Simulation summary

Calculations on La8CO4N3 in R-3m with DFT-r2SCAN yield an electric field gradient (EFG) V_zz at carbon nuclei of 0.12 ×10²¹ V/m², a (V_xx − V_yy)/V_zz at the C site of 0.00, an electric field gradient (EFG) V_zz at nitrogen nuclei of 0.26 ×10²¹ V/m², a (V_xx − V_yy)/V_zz at the N site of 0.81, an abs(C_Q) for N of 0.131 MHz and a N NQR frequency ν_NQR (highest line) of 0.125 MHz. With DFT-r2SCAN, we obtain for Na2Mg3(SO4)3(OH)2·4H2O in Cmc21 a hull distance of 9 meV atom⁻¹, a cohesive energy (E_coh) of 4.23 eV atom⁻¹ and a crystallographic density D_x of 2.34 g/cc. With DFT-r2SCAN, we obtain for orthorhombic NdPd2Si (neodymium palladium silicide) in Pnma, No. 62 an electric field gradient (EFG) V_zz at palladium nuclei of -7.55 ×10²¹ V/m², a (V_xx − V_yy)/V_zz at the Pd site of 0.84, an abs(C_Q) for Pd of 121 MHz, a Pd NQR frequency ν_NQR (highest line) of 32.7 MHz, an electric field gradient (EFG) V_zz at silicon nuclei of 1.90 ×10²¹ V/m² and a (V_xx − V_yy)/V_zz at the Si site of 0.94. Calculations on monoclinic Mg2CrNb2O8 (magnesium chromium niobium oxide) in C2/c, No. 15 with DFT-HSE06 yield a max. abs. magnetic moment per Cr atom (within atomic spheres) of 3.06 Bohr magnetons. With r2SCAN+rVV10, we obtain for monoclinic PbPdPaSe3 (lead palladium protactinium selenide) in P21/m, No. 11 a mean Bader atomic volume of lead of 26.2 Å3, a mean Bader atomic volume of palladium of 18.2 Å3, a mean Bader atomic volume of protactinium of 20.9 Å3 and a mean Bader atomic volume of selenium of 30.4 Å3. Calculations on rhombohedral MnTiTe3 (manganese titanium telluride) in R-3, No. 148 with r2SCAN+rVV10 yield a g(E_F) of 0.094 per eV per atom. Calculations on tetragonal As1 Se2 Sn3 in I4/mmm, No. 139 with r2SCAN+rVV10 yield a volume-specific absorption cross-section σ_abs/V of a small sphere in H₂O (400–700 nm) of 9.2 μm²/μm³ and a volume-specific absorption cross-section σ_abs/V of a small sphere in H₂O (700–1350 nm) of 3.2 μm²/μm³. Calculations on tetragonal Y-Sc-Ag compound YSc2Ag3 in P4/mmm, No. 123 with DFT-r2SCAN yield a V/N of 21.1 Å³ per atom.